First-principles data

compound  space group  theory  result
monoclinic NbTe6W2  Cm, monoclinic  rVV10  calculated Eg 0.00 eV
trigonal Br6CrNa3  P-31c, trigonal  DFT (PBEsol)  harmonic mean of the directional hole effective masses 6.266 m0; Hill shear modulus 6.46 GPa; aggregate Young's modulus Y (VRH) 17.22 GPa; single-crystal elastic constant C11 26.14 GPa; single-crystal elastic constant C12 15.53 GPa; single-crystal elastic constant C13 11.59 GPa